DFT results

MACE-MPA-0 (machine-learned potential) predicts that GeSe (space group F-43m) (remark: doubtful: it includes the strain energy of another functional's geometry) has an E − E_rocksalt of 208.9 meV atom⁻¹.
LDA predicts that wurtzite MgO (space group P63mc) has an E − E_rocksalt of 138.9 meV atom⁻¹.
PBEsol gives NaBr (space group F-43m) an E − E_rocksalt of 94.60 meV atom⁻¹.
AM05 gives SnTe (space group P63/mmc) (starting from the NiAs-type structure) (remark: doubtful: it includes the strain energy of another functional's geometry) an E − E_rocksalt of 54.59 meV atom⁻¹.
r2SCAN predicts that CdTe (space group I4/mmm) has an E − E_rocksalt of 2.32 meV atom⁻¹.
PBE gives BaO (space group P63/mmc) an E − E_rocksalt of 7.09 meV atom⁻¹.
PBEsol gives B2 NaCl (space group Pm-3m) (remark: doubtful: it includes the strain energy of another functional's geometry) an E − E_rocksalt of 132.1 meV atom⁻¹.
WC predicts that WC-type NbN (remark: doubtful: it includes the strain energy of another functional's geometry) has an E − E_rocksalt of -164.6 meV atom⁻¹.
LDA predicts that BaS (space group P63/mmc) (starting from the NiAs-type structure) has an E − E_rocksalt of 101.3 meV atom⁻¹.
rev-vdW-DF2 gives PbSe (space group I4/mmm) an E − E_rocksalt of 1.13 meV atom⁻¹.
MACE-MPA-0 (machine-learned potential) gives GeSb (space group F-43m) an E − E_rocksalt of 121.0 meV atom⁻¹.
MACE-MPA-0 (machine-learned potential) gives CuCl (space group P4/nmm) an E − E_rocksalt of -156.3 meV atom⁻¹.